Simulation summary

Calculations on an O atom (bonded to 1 In, 1 Ga and 1 Zn; to 1 In, 2 Ga and 1 Zn without the defect; 3.65 Å from the defect) at an O vacancy (charge +2; the missing O was bonded to 1 In, 1 Ga and 2 Zn; nearest metals Zn at 1.8 Å, Zn at 1.8 Å, Ga at 2.7 Å, In at 3.0 Å and Zn at 3.0 Å) in InGaZnO₄ (amorphous, quench rate = 3 K/ps) with HSE06 on r2SCAN geometries (remark: such values missed their lab check; a learned potential made the glass; includes a lasting rearrangement of the glass; the sign means little, as η is near 1) yield a quadrupole coupling C_Q of ¹⁷O of 3.06 MHz.